Calculated properties

hybrid DFT (HSE06) predicts that GaBr2 [C2/m] (remark: doubtful: it includes the strain energy of another functional's geometry) has a relative total energy (Cm phase taken as zero) of -22.74 meV per atom.
DFT (LDA) predicts that orthorhombic BiSnAu$_2$ [Pmmn] (remark: doubtful: it includes the strain energy of another functional's geometry) has a relative total energy (Cm phase taken as zero) of -2.50 meV per atom.
PET-MAD-S 1.6 (machine-learned potential) gives CuZr [Cmcm] a relative total energy (Cm phase taken as zero) of 8.02 meV per atom.
hybrid DFT (HSE06) predicts that cubic NbTaK$_2$O$_6$ [Fm$\bar{3}$m] (remark: doubtful: it includes the strain energy of another functional's geometry) has a relative total energy (Cm phase taken as zero) of 5.55 meV per atom.